First-principles data

1. ZnO (P63mc), Mg migration by the interstitial mechanism, wurtzite, charge +2: r2SCAN migration energy in the (0 0 1) plane 0.90 eV, upper-bound migration barrier for 3D percolation 1.00 eV
2. GaP, Al migration by the interstitial mechanism, zinc-blende, charge +3: HSE06 barrier to long-range migration in 3D 1.22 eV
3. wurtzite beryllium oxide, B diffusing interstitially, -1 charge state: r2SCAN (remark: this method missed its lab check) diffusion barrier in the (0 0 1) plane 0.82 eV
4. monoclinic hafnium oxide, vacancy-mediated N diffusion on the O sublattice, -1 charge state: r2SCAN (remark: this method missed its lab check) migration energy E_m parallel to [0 1 0] 3.24 eV
5. zinc-blende boron arsenide, Si diffusing interstitially, +2 charge state: HSE06 (remark: In r2SCAN a form with the displaced host atom further from the guest, or the host further rearranged, lies up to 0.8 eV below the lowest compact form; this method missed its lab check) barrier to long-range migration in 3D 1.57 eV
6. Y2O3 (Ia-3), B migration by the vacancy mechanism, bixbyite, on Y's site, paired with a vacancy of Y, charge -3: r2SCAN E_mig for 3D diffusion 2.48 eV, max. E_TS over solute jumps 2.45 eV
7. BN, Na migration by the interstitial mechanism, hexagonal, charge +1: CCSD(T) embedded in RPA+ (remark: this method missed its lab check) diffusion barrier in the (0 0 1) plane 0.33 eV
8. Ga2O3, Fe migration by the interstitial mechanism, β-phase, charge +2, unpaired electrons: 4: HSE06 (remark: In earlier runs, with structures that HSE06 relaxed itself, its barrier was 0.40 eV, so r2SCAN's may not suit this or the later methods; this method missed its lab check) migration energy E_m parallel to [0 1 0] 0.11 eV
9. 4H-silicon carbide, Fe diffusing interstitially, +2 charge state: HSE06 (remark: At the highest saddle the closed shell isn't the lowest electronic state; If the spin changes on the way, to 4 unpaired electrons, the barrier in r2SCAN could be as low as 2.48 eV; If the spin changes on the way, to 4 unpaired electrons, the barrier in HSE06 could be as low as 2.27 eV; If the spin changes on the way, to 2 unpaired electrons, the barrier in r2SCAN in the smaller cell could be as low as 2.63 eV; this method missed its lab check) diffusion barrier in the (0 0 1) plane 3.42 eV
10. α-quartz silica (P3₂21), F diffusing interstitially, -1 charge state: r2SCAN E_mig along [0 0 1] 0.28 eV, upper-bound migration barrier for 3D percolation 0.34 eV
11. diamond-cubic carbon (Fd-3m), vacancy-mediated O diffusion on the C sublattice, -1 charge state, unpaired electrons: 3: r2SCAN (remark: The lowest form's or the saddle's largest moves, in the smaller cell and then in HSE06, add up to over 0.8 Å, so HSE06's value is less sure; If the spin changes on the way, to 1 unpaired electrons, the barrier in r2SCAN could be as low as 4.81 eV; If the spin changes on the way, to 1 unpaired electrons, the barrier in HSE06 could be as low as 5.16 eV) E_mig for 3D diffusion 5.07 eV, max. E_TS over solute jumps 5.07 eV
12. zinc telluride, Na diffusing interstitially, +1 charge state: r2SCAN E_mig for 3D diffusion 0.91 eV
13. silicon, Cu diffusing interstitially, neutral, unpaired electrons: 1: CCSD(T) embedded in RPA+ (remark: At the lowest form or the saddle a carrier is only weakly bound, and spreads over much of the supercell; HSE06's gap at that k-point is only 0.32 eV in one structure, and the RPA is unsure at small gaps; The program warned of gap_may_close and lost_moment; The region's orbitals weren't clearly set apart from the rest in both structures, so the two regions may not be alike) barrier to long-range migration in 3D 0.22 eV
14. Ba₂Mn₂OSe₂F₂ (I4/mmm), Ba diffusing interstitially, ion charge: 2, path: the easiest: r2SCAN on a learned potential's paths diffusion barrier 0.69 eV
15. corundum alumina, vacancy-mediated C diffusion on the O sublattice, -2 charge state: RPA+ on HSE06's orbitals (remark: At the highest saddle the closed shell isn't the lowest electronic state; this method missed its lab check) barrier to long-range migration in 3D 5.12 eV
16. Rb2NiF6 (Fm-3m), Rb migration by the vacancy mechanism, charge: 1, path: the easiest: HSE06 on a learned potential's paths diffusion barrier 1.01 eV
17. GaSb (F-43m), Sn migration by the interstitial mechanism, zinc-blende, charge +2: r2SCAN E_mig for 3D diffusion 1.44 eV
18. indium phosphide, Co diffusing interstitially, +1 charge state, unpaired electrons: 2: HSE06 (remark: The search reached its limit of time before it had tried every likely hop, so a lower path is likelier than usual) barrier to long-range migration in 3D 0.49 eV
19. hexagonal lanthanum oxide (P-3m1), K diffusing interstitially, +1 charge state: r2SCAN migration energy in the (0 0 1) plane 1.17 eV, upper-bound migration barrier for 3D percolation 2.75 eV
20. aluminum nitride, vacancy-mediated Mg diffusion on the Al sublattice, -4 charge state: r2SCAN (remark: The guest and the vacancy have formal charges of one sign, so they may repel, and be kept together only by the definition; this method missed its lab check) diffusion barrier in the (0 0 1) plane 2.38 eV
21. aluminum arsenide, H diffusing interstitially, +1 charge state: r2SCAN barrier to long-range migration in 3D 0.50 eV
22. garnet YAG (Ia-3d), Ga diffusing interstitially, +3 charge state: HSE06 E_mig for 3D diffusion 0.92 eV
23. BaCo2B2 (I4/mmm), B migration by the vacancy mechanism, path: the easiest: r2SCAN on a learned potential's paths diffusion barrier 3.57 eV
24. chalcopyrite ZnGeP2 (I-42d), Zn migration by the vacancy mechanism, charge: 2, path: the easiest: HSE06 on a learned potential's paths diffusion barrier 1.46 eV
25. SnO2, Al migration by the interstitial mechanism, rutile, charge +3: r2SCAN (remark: this method missed its lab check) migration energy E_m parallel to [0 0 1] 0.25 eV
26. zircon-type hafnium silicate, Ti diffusing interstitially, +2 charge state, unpaired electrons: 2: RPA+ on r2SCAN's orbitals (remark: this method missed its lab check) migration energy E_m parallel to [0 0 1] 0.33 eV
27. bixbyite indium oxide, vacancy-mediated C diffusion on the O sublattice, neutral: r2SCAN (remark: r2SCAN's barrier changed by -0.36 eV from the smaller supercell to the larger, so it may not be converged in the cell's size; this method missed its lab check) migration barrier at least along [1 1 1] 1.94 eV
28. zinc-blende ZnS (F-43m), Cl diffusing interstitially, +1 charge state: r2SCAN E_mig for 3D diffusion 0.72 eV
29. GeO2 (P3121), Sb migration by the interstitial mechanism, α-quartz, charge +3: r2SCAN E_mig along [0 0 1] 0.92 eV, upper-bound migration barrier for 3D percolation 1.00 eV
30. magnesium oxide, vacancy-mediated C diffusion on the O sublattice, neutral, unpaired electrons: 2: HSE06 (remark: If the spin changes on the way, to 0 unpaired electrons, the barrier in r2SCAN could be as low as 3.45 eV; If the spin changes on the way, to 0 unpaired electrons, the barrier in HSE06 could be as low as 3.22 eV) E_mig for 3D diffusion 3.92 eV, max. E_TS over solute jumps 3.18 eV
31. rhombohedral lithium tantalate (R3c), Br diffusing interstitially, -1 charge state: HSE06 (remark: In r2SCAN another form that isn't compact lies up to 0.5 eV below the one that the barrier counts from; The lowest form's or the saddle's largest moves, in the smaller cell and then in HSE06, add up to over 0.8 Å, so HSE06's value is less sure) E_mig for 3D diffusion 1.17 eV
32. β-silicon nitride, H diffusing interstitially, -1 charge state: RPA+ on HSE06's orbitals (remark: this method missed its lab check) migration energy E_m parallel to [0 0 1] 0.63 eV